First-principles data

tetragonal ordered K$_{0.5}$Rb$_{0.5}$H (space group P4/mmm, No. 123) by PBEsol -> bulk modulus K 16 GPa
trigonal FeNi$_2$O$_3$ (space group P$\bar{3}$m1, No. 164), +1.6% biaxial strain in the (10-10) plane, other dimensions held by r2SCAN+rVV10 (remark: not the ground state) -> magnetization M 1.33 μB per atom